When chalcopyrite CdSiAs2 (space group I-42d) (-1% uniaxial strain along [001]) is calculated with HSE06, the calculated band gap is 1.47 eV. Measurements on unstrained CdSiAs2 (chalcopyrite, I-42d) find a band gap of 1.55 eV (298 K, direct).

We ran MVS on Zr4InBi (space group Cmmm) and found that its calculated band gap is 0.00 eV.

When S (space group C2/c, no. 15) (at 1.5 GPa) is calculated with LC-ωPBE, the calculated band gap is 7.46 eV. In experiments on S (Fddd) at ambient pressure, the band gap is 2.65 eV (298 K).

When B<sub>6</sub>As<sub>5</sub>Sb (space group Cm, no. 8) (biaxial ε<sub>∥</sub> = -1%, (001) plane) is calculated with HSE12s, the calculated band gap is 1.31 eV.

We ran HISS+SOC on LiLu<sub>2</sub>NbO<sub>6</sub> (space group P2<sub>1</sub>/c, no. 14) (biaxial ε<sub>∥</sub> = -1.6%, (010) plane) and found that its calculated band gap is 6.03 eV.

When TiNbSb (space group I4mm, no. 107) is calculated with HSE06, the calculated band gap is 0.00 eV.

When Ca<sub>4</sub>Zr<sub>3</sub>O<sub>10</sub> (space group I4/mmm, no. 139) (with the lattice vectors of Sr<sub>4</sub>Zr<sub>3</sub>O<sub>10</sub>) is calculated with PBEsol, the calculated band gap is 3.12 eV.

We ran HSE06 on Zr2C (space group P-3m1) and found that its calculated band gap is 0.00 eV.

We ran PBE0 on As<sub>2</sub>S<sub>3</sub> (space group P-1, no. 2) (biaxial ε<sub>∥</sub> = +1%, (001) plane) and found that its calculated band gap is 3.55 eV. In the lab, unstrained As2S3 (amorphous) shows an optical gap of 2.32 eV (Tauc plot).

We ran HSE06 on V<sub>4</sub>Mo<sub>3</sub>Ru<sub>2</sub> (space group P-3m1, no. 164) and found that its calculated band gap is 0.00 eV.

We ran vdW-DF2 on Na<sub>3</sub>Li<sub>3</sub>Zn<sub>2</sub>NiO<sub>6</sub> (space group P31m, no. 157) and found that its calculated band gap is 0.00 eV.

We ran HISS on NbRu<sub>4</sub>Al<sub>3</sub> (space group Cmmm, no. 65) and found that its calculated band gap is 0.00 eV.

We ran HSE06 on NaLi<sub>3</sub>Nb<sub>4</sub>O<sub>12</sub> (space group Im-3m, no. 229) and found that its calculated band gap is 3.05 eV.

We ran HSE06 on layered perovskite Sr<sub>2</sub>Nb<sub>2</sub>O<sub>7</sub> (space group Cmc2<sub>1</sub>, no. 36) (uniaxial [100] strain of -1%) and found that its calculated band gap is 4.24 eV. As measured, unstrained Sr2Nb2O7 (layered perovskite, Cmc21) has a band gap of 4.0 eV.

When La<sub>4</sub>PdO<sub>7</sub> (space group C2/m, no. 12) is calculated with HSE06, the calculated band gap is 2.22 eV.

When ordered Sn<sub>0.5</sub>Si<sub>0.5</sub>O<sub>2</sub> (space group P312, no. 149) (biaxial ε<sub>∥</sub> = -1.5%, (0001) plane) is calculated with PBEsol0 (remark: doubtful: the cell's symmetry or starting geometry may have kept it from a lower structure), the calculated band gap is 4.41 eV.

We ran GAM on C12H8O2S (space group C2/c) (at 1.5 GPa) and found that its calculated band gap is 2.82 eV.

When Au<sub>7</sub>Ni<sub>2</sub> (space group P-31m, no. 162) (uniaxial [1-100] strain of -0.5%) is calculated with HSE06, the calculated band gap is 0.00 eV.

We ran HSE06 on kesterite Cu<sub>2</sub>ZnSnSe<sub>4</sub> (sheared by +1.5% between the [100] and [001] axes) and found that its calculated band gap is 0.78 eV. Measurements on unstrained Cu2ZnSnSe4 (I-4) find a band gap of 1.05 eV (single crystal, electrolyte electroreflectance).

When Lu3O (space group P63/mcm) (-0.8% biaxial strain in the (10-10) plane) is calculated with PBEsol, the calculated band gap is 0.00 eV.

When C<sub>4</sub>H<sub>10</sub>F<sub>4</sub>GeS<sub>2</sub> (space group P2<sub>1</sub>/c, no. 14) (at 1.5 GPa) is calculated with MS0, the calculated band gap is 5.18 eV.

When W<sub>2</sub>Ir<sub>3</sub>Ni<sub>3</sub> (space group P-6m2, no. 187) is calculated with PBEsol, the calculated band gap is 0.00 eV.

When Mg<sub>2</sub>CdZnS<sub>4</sub> (space group P3m1, no. 156) is calculated with HSE06, the calculated band gap is 3.04 eV.

We ran r2SCAN+D3(BJ) on ZrTaS<sub>2</sub>Te<sub>2</sub> (space group P3m1, no. 156) and found that its calculated band gap is 0.00 eV.